Computed values

Fe2SiS4 [P-42m], (211) surface by r²SCAN => surface energy per unit area 0.61 J m⁻²
La₆In₂B(100) slab [Fm3̄m, cubic] by r²SCAN => surface energy per unit area 0.79 J m⁻²
HfNb₄Mo(101) slab [P4/mmm, tetragonal] by GGA-PBEsol => surface energy per unit area 2.48 J m⁻²
C40 niobium disilicide(101̄1) slab by r²SCAN => surface energy per unit area 1.94 J m⁻²